compound, case, method, remark, migration barrier of the pair of substitutional Pd and a vacancy on Cu sites (along [-101]) [eV], migration barrier of the pair of substitutional Pd and a vacancy on Cu sites (along [1-21]) [eV]
Pd diffusion along the coincidence interface of Cu(111) with Ti-terminated TiN(111), "matched at 4:3 surface cells, rotated by 30°, TiN strained by -2.4% and -2.4%", PBEsol, the same calculation in r2SCAN missed its lab check; an idealized interface, 0.73, 0.73